DFT results

crystal  symmetry  case  theory  remark  result
Au9Ti24N16  Cm  (001) surface  r2SCAN  on the Au2Ti side of (001), O next to Ti, H to Au  r2SCAN H2O* dissociation barrier 0.68 eV; r2SCAN transition-state energy for H2O dissociation -0.27 eV
NaCa2Ir2O7  Cmc21  (100) surface  r2SCAN  on (100), O next to Ca, H to Ca and O  r2SCAN H2O* dissociation barrier 0.10 eV; r2SCAN transition-state energy for H2O dissociation -0.87 eV
Pt3Al  Pm-3m  (111) surface plane  r2SCAN  on (111), O next to Al, H to Pt  r2SCAN H2O* dissociation barrier 0.45 eV; r2SCAN transition-state energy for H2O dissociation -0.12 eV
FeAl2B2  P4/mbm  (201) surface plane  r2SCAN  on (201), O nearest to Al, H to B  r2SCAN H2O* dissociation barrier 0.65 eV; energy barrier for dissociating gaseous H2O on the surface (r²SCAN) 0.21 eV; r2SCAN transition-state energy for H2O dissociation 0.21 eV
barringerite (Fe2P)  -  (11-21) surface plane  r2SCAN  on the first side of (11−21), nearest to Fe  r2SCAN H2O* dissociation barrier 0.96 eV; energy barrier for dissociating gaseous H2O on the surface (r²SCAN) 0.42 eV; EFS(H2O dissociation, adjacent fragments, r²SCAN) -0.72 eV; r2SCAN transition-state energy for H2O dissociation 0.42 eV
RhIrPt  Pmmn  (013) surface plane  r2SCAN  on (013), O next to Rh, H to Pt  r2SCAN H2O* dissociation barrier 0.89 eV; energy barrier for dissociating gaseous H2O on the surface (r²SCAN) 0.28 eV; EFS(H2O dissociation, adjacent fragments, r²SCAN) -0.47 eV; r2SCAN transition-state energy for H2O dissociation 0.28 eV
LaNiGa3  I4mm  (112) surface plane  r2SCAN  on the Ni side of (112), O next to La, H to La and Ni  r2SCAN H2O* dissociation barrier 0.51 eV; r2SCAN transition-state energy for H2O dissociation -0.24 eV
Na2PdPtCuAg  Cm  (001) surface plane  r2SCAN  on the second side of (001), O next to Ag and Na, H to Pt  r2SCAN H2O* dissociation barrier 0.50 eV; EFS(H2O dissociation, adjacent fragments, r²SCAN) -0.98 eV; r2SCAN transition-state energy for H2O dissociation -0.19 eV
MnN  P4  (001) surface plane  r2SCAN  on the second side of (001), O next to Mn, H to Mn and N  r2SCAN H2O* dissociation barrier 0.19 eV; r2SCAN transition-state energy for H2O dissociation -0.28 eV
Y2In12Sn10PTe23  Imm2  (010) surface  r2SCAN  on the Y2In6Sn4PTe11 side of (010), O next to Y, H to P and Y  r2SCAN H2O* dissociation barrier 0.61 eV; r2SCAN transition-state energy for H2O dissociation -0.29 eV
Ta4Ag3Al4C2  R3m  (0001) surface  r2SCAN  on (0001), next to Ag  r2SCAN H2O* dissociation barrier 1.50 eV; energy barrier for dissociating gaseous H2O on the surface (r²SCAN) 1.21 eV; EFS(H2O dissociation, adjacent fragments, r²SCAN) 0.57 eV; r2SCAN transition-state energy for H2O dissociation 1.21 eV
MoNi20Zn2B6  Imm2  (011) surface plane  r2SCAN  on the second side of (011), next to Ni  r2SCAN H2O* dissociation barrier 0.70 eV; energy barrier for dissociating gaseous H2O on the surface (r²SCAN) 0.07 eV; EFS(H2O dissociation, adjacent fragments, r²SCAN) -1.39 eV; r2SCAN transition-state energy for H2O dissociation 0.07 eV
Hf2AlN MAX phase  P63/mmc  (0001) surface  r2SCAN  on the Hf side of (0001), nearest to Hf  r2SCAN H2O* dissociation barrier 0.17 eV; r2SCAN transition-state energy for H2O dissociation -0.62 eV
ScTi4N5  Immm  (010) surface plane  r2SCAN  on (010), O next to Sc, H to N and Sc  r2SCAN H2O* dissociation barrier 0.18 eV; r2SCAN transition-state energy for H2O dissociation -0.45 eV
LiNi2Ge2  P-3m1  (11-20) surface plane  r2SCAN  on (11−20), O next to Li, H to Ni  r2SCAN H2O* dissociation barrier 0.48 eV; r2SCAN transition-state energy for H2O dissociation -0.27 eV
TlHf2S4  P2_1/m  (101) surface plane  r2SCAN  on the S side of (101), nearest to Hf and S  r2SCAN H2O* dissociation barrier 0.67 eV; r2SCAN transition-state energy for H2O dissociation -0.16 eV; EFS(H2O dissociation, adjacent fragments, r²SCAN) -0.58 eV